tetragonal WNi₁₂Zn₃ intermetallic [P4/mmm]
functional: r2SCAN meta-GGA
tungsten 5d density of states at the Fermi energy per eV per tungsten atom: 0.44
nickel 3d density of states at the Fermi energy per eV per nickel atom: 0.62
zinc 3d density of states at the Fermi energy per eV per zinc atom: 0.016